Simulation summary

clean Cu(111), one impact of a neutral 25 eV Ar atom, launched straight down at a 0 K slab, toward a spot 0.1 Å from the highest Cu atom, on a line 0.10 Å from a top Cu and 1.36 Å from another Cu 2.1 Å below the top, depths counted down from the highest host atom, negative values lying above it / r²SCAN molecular dynamics (remark: one trajectory, not a mean) / depth of the projectile (at 1.2 fs): -3.97 Å / depth of the projectile (at 7.1 fs): -3.32 Å / depth of the projectile (at 13 fs): -2.67 Å / depth of the projectile (at 19 fs): -2.02 Å / depth of the projectile (at 25.6 fs): -1.39 Å / depth of the projectile (at 27.1 fs): -1.29 Å
In$_2$O$_3$:Nb (Ia-3, [Nb] = 9.5×10²⁰ cm⁻³, 3.12% of In sites), dopants: neutral and periodic, site neighbors: 6 O, lattice: undoped r2SCAN, site symmetry: 2, SOC: off / HSE06 on r²SCAN geometries (remark: not checked against measurements) / theoretical band gap of the undoped host: 2.587 eV
CH$_2$CCCHCHCH adsorbed on the Al/Ir termination of IrAl(110) / optB88-vdW//rev-vdW-DF2 (remark: the same calculation in rev-vdW-DF2 missed its lab check) / formation energy (against CH4(g) and H2(g)): 6.65 eV
reaction AlH3(N(CH3)3)* → AlH2(N(CH3)3)* + H* on Ir(111) precovered with 11.6 Al per nm², 1.03 nm² surface supercell / optB88-vdW//rev-vdW-DF2 (remark: the same calculation in rev-vdW-DF2 missed its lab check on clean surfaces' barriers; the surface itself rearranges; the search may have missed a lower arrangement of the layer; no saddle, as the path falls straight to the products; the top lies below the separated reactants or products) / energy of the proposed path's top relative to the gas-phase reactant: -1.44 eV
CH$_3$NH$_2$(a) → CH$_2$NH$_2$(a) + H(a) on the (110) face of CsCl-prototype RuSi terminated by both Ru and Si / rev-vdW-DF2 / C-H distance in the transition state (breaking bond): 1.61 Å / magnitude of the transition state's imaginary frequency (rigid slab): 824 cm-1 / net Bader charge on the adsorbate in the transition state: -0.03 e / zero-point correction to the forward barrier: -0.16 eV
a Si dangling bond (backed by two Si and one O) near the interface of Al2O3 on Si(001), 0.6 Å into the Si from interface 2, the lower (001) face of Si against Al2O3, total charge +1, reaction: Si-H → bare Si + H in a nearby bond / HSE06 (remark: one path at one site in one model; this method missed its lab check) / energy of the transition state relative to the neutral passivated site alone and a hole at the valence edge of Si: 2.31 eV / energy of the final state relative to the neutral passivated site alone and a hole at the valence edge of Si: 1.72 eV
HfI2 adsorbed on Hf/N-terminated HfN(100) / rev-vdW-DF2 / shortest bond from adsorbate Hf to surface N: 2.09 Å / shortest bond from adsorbate Hf to surface Hf: 3.11 Å / shortest bond from adsorbate I to surface Hf: 3.04 Å / Hf-I bond length within the adsorbate: 2.81 Å
gas-phase dissociative electron attachment e⁻ + HfF(NMe2) → HfF + NMe2⁻ / ωB97M-V//ωB97X-D3(BJ) (remark: not checked against measurements) / thermochemical threshold energy at 0 K: 3.36 eV
HgPt$_2$Se$_3$ (mercury platinum selenide) in P-3m1, after r2SCAN structural relaxation / LAK + Boltzmann transport with a constant relaxation time (remark: the same calculation in r2SCAN missed its lab check on Hall coefficients for a constant mean free path) / ordinary weak-field Hall coefficient at 295 K (negative if electron-like) (field along a): -116 ×10⁻¹⁰ m³/C / ordinary weak-field Hall coefficient at 295 K (negative if electron-like) (field along c): -120 ×10⁻¹⁰ m³/C / ordinary weak-field Hall coefficient at 295 K (negative if electron-like) (averaged over directions): -117 ×10⁻¹⁰ m³/C
monoclinic HfO$_2$ in P2$_1$/c, N$_{O}$-Al$_{Hf}$ pair, charge +3, at a 3-fold site of O, C1 symmetry, local vibrational mode: the highest of 2, mainly a stretch of O-N / r²SCAN (remark: its lab check passed, but had no case like this) / harmonic wavenumber: 1252 cm-1 / harmonic wavenumber (¹⁵N in place of ¹⁴N at the defect's N): 1228 cm-1 / harmonic wavenumber (¹⁸O in place of ¹⁶O at an O 1.30 Å from the defect's N): 1226 cm-1
CdTe in F-43m, inclusion of four hexagonally stacked layers on (111), both faces together / PBEsol on r²SCAN geometries (remark: not checked against measurements) / fault energy: 23.9 mJ/m²
antipolar orthorhombic (Pbca) HfO2 with Ti on 12.5% of the cation sites, stress-free, one quasi-random Hf28Ti4O64 cell / PBEsol (remark: not checked against measurements) / energy relative to the polar Pca21 phase: -12.6 meV per formula unit
low-density amorphous InGaZnO$_4$ (5.24 g/cm³), O atom (bonded to 2 In and 1 Ga; 3.53 Å from the defect) at interstitial H (charge +1; as a hydroxyl; nearest metals Ga at 2.4 Å, In at 2.6 Å, Zn at 3.2 Å, Zn at 3.4 Å and Ga at 3.8 Å) / HSE06 on r²SCAN geometries (remark: such values missed their lab check; a learned potential made the glass; the structure isn't a minimum in HSE06) / quadrupole coupling C_Q of ¹⁷O: 4.87 MHz
the gas-phase dissociative electron attachment e⁻ + C2HF5 → C2F5⁻ + H, parent molecule: pentafluoroethane / B2GP-PLYP-D3(BJ)//ωB97X-D3(BJ) (remark: not checked against measurements) / thermochemical threshold energy at 0 K: 2.49 eV
a free-standing (11-20) film of 10 cation layers cut from wurtzite (P63mc) GaN, at +2% biaxial strain, bare / r²SCAN+rVV10 (remark: this method missed its lab check) / change from the bulk in the spacing between cation layers 1 and 2 (counted from the surface, mean of both faces): -17.9 % / change from the bulk in the spacing between cation layers 2 and 3 (counted from the surface, mean of both faces): 4.5 % / change from the bulk in the spacing between cation layers 3 and 4 (counted from the surface, mean of both faces): -1.3 % / change from the bulk in the spacing between cation layers 4 and 5 (counted from the surface, mean of both faces): 0.3 % / change from the bulk in the spacing between cation layers 5 and 6 (counted from the surface, mean of both faces): -0.2 %
iPrOH adsorbed on a free sheet of graphene, undissociated, 0.77 molecules/nm² / rev-vdW-DF2//r²SCAN+rVV10 / adsorption energy (negative if bound): -0.30 eV
Ni$_2$Si (nickel silicide) in Pnma, freestanding 0.18 nm (010) film, 1 ML thick / PBEsol on rescaled r²SCAN geometries / density of states at the Fermi level: 0.770 states/(eV atom)
a-GaZnO (Ga:Zn = 1:5), O atom (neighbours Ga at 1.82 Å (which has 4 O), Ga at 1.89 Å (3 O), Zn at 2.22 Å (4 O), Zn at 2.35 Å (4 O); 3.77 Å from the defect) at an O vacancy holding one H (charge 0; as H on metal; the missing O was bonded to 2 Ga and 1 Zn; nearest metals Ga at 1.9 Å, Ga at 2.0 Å, Ga at 2.5 Å, Zn at 2.5 Å and Zn at 3.1 Å) / HSE06 on r²SCAN geometries (remark: a learned potential made the glass; this form is never the stable one in HSE06) / net s spin on the atom (in its PAW sphere): 0.003 electrons / net p spin on the atom (in its PAW sphere): 0.061 electrons
NaCl-type Ga$_{0.75}$Sc$_{0.25}$N with Lu substituting 2.08% of the cations, cell and ions relaxed to zero stress, single Ga$_{35}$Sc$_{12}$LuN$_{48}$ SQS cell / r²SCAN+rVV10 / effective coordination number of Ga: 5.9 / mean bond length of Ga: 2.128 Å / effective coordination number of Sc: 5.9 / mean bond length of Sc: 2.194 Å / effective coordination number of Lu: 6.0 / mean bond length of Lu: 2.234 Å
interstitial C atom at the commensurate interface between the Si-terminated (111) surfaces of NiSi$_2$ and 3C-SiC, most stable interstitial site, one solute atom per 1.13 nm², matched at 9:13 surface cells, rotated by 13.9°, SiC strained by 2.9% and 2.9% / r²SCAN (remark: not checked against measurements; an idealized interface, with no sites tried inside the SiC) / segregation energy from an interstitial site in bulk NiSi2 (negative if bound): -1.87 eV
ZrO$_2$ in the monoclinic P21/c phase with cation-site fractions of 6.25% Al and 6.25% Gd and a compensating O-site vacancy fraction of 3.12%, cell and ions relaxed to zero stress, single Zr$_{28}$Al$_2$Gd$_2$O$_{62}$ SQS cell / HSE06 (remark: not checked against measurements) / shortest edge of the pseudocubic cell: 5.164 Å / middle edge of the pseudocubic cell: 5.166 Å / longest edge of the pseudocubic cell: 5.359 Å
(-111) crystal plane of beta-phase ZrF$_4$, as a surface, reaction Zr* + 4 F* + NH3(g) → Zr vacancy + ZrF4(NH3)(g) at a top Zr atom (originally bonded to 6 F), surface unit cell of 1.80 nm² / rev-vdW-DF2//r²SCAN+rVV10 (remark: not checked against measurements) / overall reaction energy per atom removed: 1.09 eV
w-ZnO:Be with Be at 25% of cation sites, fully relaxed, one Zn$_{36}$Be$_{12}$O$_{48}$ SQS, uniform switching through the layered hexagonal (P6_3/mmc) structure / r²SCAN+rVV10 (remark: not checked against measurements) / switching barrier: 180.9 meV per formula unit / energy of the reversed state relative to the start, with the dopants left in place: -3.1 meV per formula unit / spontaneous polarization (half the charge switched along c): 92.6 μC/cm²
gas-phase dissociation Zr(CH2tBu)Cl3⁺ (rearranged) → Zr(CH2tBu)Cl2⁺ (rearranged) + Cl / ωB97M-V//ωB97X-D3(BJ) (remark: not checked against measurements) / dissociation energy at 0 K: 2.68 eV
bixbyite In$_2$O$_3$ in Ia-3, O$_{i}$-Sn$_{In}$ pair, charge -1, on the In site with 6 O at 2.13 to 2.23 Å, atom: In with 7 O at 2.15 to 2.52 Å, 2.2 Å from the defect / PBEsol ΔSCF on r²SCAN geometries (remark: such values missed their lab check, which had only other elements) / core-level In 3d binding-energy shift (relative to the same site in the perfect crystal): -0.55 eV / core-level In 3d binding-energy shift (relative to the mean over In's sites in the perfect crystal): -0.54 eV
amorphous indium gallium zinc oxide with an atomic ratio of In:Ga:Zn = 2:1:1, Ga atom (bonded to 4 O at 1.87 Å), no defects, quench #7 / HSE06 on r²SCAN geometries (remark: such values missed their lab check; a learned potential made the glass) / quadrupole coupling C_Q of ⁷¹Ga: 14.7 MHz
missing O atom with H added, near the boundary of amorphous HfO$_2$ on amorphous In$_3$GaZn$_2$O$_8$, at a depth of 1.2 Å in amorphous In$_3$GaZn$_2$O$_8$ from interface 1 / r²SCAN (remark: one site in one model; the passivant doesn't stay bonded at the defect; its depth differs with its charge; this method missed its lab check) / O-H bond length (charge state +3): 0.969 Å / harmonic O-H stretch wavenumber (charge state +3): 3704 cm-1 / anharmonic O-H stretch wavenumber (charge state +3): 3525 cm-1 / harmonic O-D stretch wavenumber (charge state +3): 2697 cm-1 / anharmonic O-D stretch wavenumber (charge state +3): 2601 cm-1
bimolecular gas-phase insertion step SiH$_2$ + ZrCl$_4$ → Zr(SiH$_2$Cl)Cl$_3$ / PBE0-D3(BJ)//ωB97X-D3(BJ) (remark: the same calculation in ωB97M-V missed its lab check on transition metals' reaction enthalpies; the bond is only partly broken in the product) / reaction enthalpy at 298 K: -147.2 kJ/mol
amorphous Ta2O5 with 4.7 OH per nm², reaction [C6H5N]H* + MoO2Cl2 → [C6H5N]MoOCl2(OH)* at a full inhibitor layer of aniline (bound by aniline + OH* → C6H6N* + H2O; 3.9 per nm²), 1.27 nm² cell / r²SCAN+rVV10 (remark: not checked against measurements; one patch of a glass that a learned potential made; the slab has a lower form) / transition-state energy (relative to the separated reactants): 0.77 eV / activation barrier (from the adsorbed state): 1.31 eV / reaction energy (from the separated reactants to the adsorbed products): 0.35 eV
zinc-blende BN, O$_{N}$, charge +1, atom: N with 4 B at 1.53 to 1.58 Å, 2.5 Å from the defect / r²SCAN ΔSCF (remark: such values missed their lab check) / core-level N 1s binding-energy shift (relative to the perfect crystal): 0.82 eV / initial-state part of the N 1s shift (relative to the perfect crystal): 0.80 eV / final-state (screening) part of the N 1s shift (relative to the perfect crystal): 0.02 eV
diamond cubic Si in Fd-3m, Si$_{i}$-Sb$_{Si}$ pair, charge 0, spin 1/2, about Cs symmetry, nucleus: Si with 4 Si at 2.29 to 2.44 Å, part of the defect, 3.05 Å from the atom with the most spin / r²SCAN on HSE06 geometries (remark: the isotropic part lacks core polarization) / isotropic ²⁹Si hyperfine coupling a: -16.5 MHz / axial ²⁹Si hyperfine coupling b (A∥ = a + 2b): -8.44 MHz
single Mn atom on freestanding 1T-SnS$_2$ monolayer with two S vacancies at nearest sites on opposite faces, adsorbed state, 46-atom supercell of the sheet / r²SCAN+rVV10 / highest filled level relative to the vacuum (on the atom's side): -6.12 eV / lowest empty level relative to the vacuum (on the atom's side): -5.10 eV